Simulation summary

Within r2SCAN+U, PdCrTaO6 (P42nm) is found to have a distance to the next valence band of its spin of 0.00 eV.
Within r2SCAN, Ba2EuBiO6 (P-1, triclinic) is found to have a distance to the next valence band of its spin of 0.03 eV.
Cs2LiPuCl6 (Fm-3m, cubic) was studied in r2SCAN+rVV10, where its distance to the next valence band of its spin equals 0.21 eV and its distance to the valence top of the other spin equals 2.41 eV.
Sr4MnN4 (P-1, triclinic) was studied in r2SCAN, where its distance to the next valence band of its spin equals 0.10 eV.